LDA predicts that a (110)-oriented slab of CaYIr (~7 Å thick, outermost Ca replaced by La) has an electron work function of 3.41 eV.

r2SCAN gives the (010) monoclinic Sr₂Cu₂HfSe₅ surface (C2/m) (6.0 Å thick) an electron work function of 4.24 eV.

r²SCAN+SOC gives the (110) tetragonal MgHf₂Zr surface (P4mm) (4.4 Å thick) an electron work function of 3.69 eV.

PBEsol gives the (100) orthorhombic Sc₂Ru₃In surface (Cmmm) (6.6 Å thick) an electron work function of 4.43 eV.

mBEEF predicts that the (112̄0) rhombohedral Ba₂AuCu surface (R3m) (11.4 Å thick) has an electron work function of 2.57 eV.

r2SCAN gives the (001) monoclinic SrCaAg surface (C2/m) (21.7 Å thick) an electron work function of 2.75 eV.

N12 gives a (11-20) film of CoPt2Ni2Si4 (about 8 Å thick, with Mo for the outermost Co) an electron work function of 4.58 eV.

HSE06 gives the (11-20) surface of CoMoP2 (P63/mmc) (8.2 Å film) an electron work function of 4.81 eV.

r2SCAN predicts that the (100) monoclinic Ca₂Ni₂Ge surface (C2/c) (8.9 Å thick) has an electron work function of 2.83 eV.

HSE06 gives the (110) tetragonal LaSc₂Ni surface (P4/mmm) (6.9 Å thick) an electron work function of 3.03 eV.

r2SCAN predicts that the (010) orthorhombic V₄Ni₂P₃ surface (Amm2) (10.5 Å thick) has an electron work function of 4.10 eV.

HSE06 gives the (101) tetragonal Hf₅TaFe₄ surface (P4/mmm) (9.2 Å thick) an electron work function of 3.79 eV.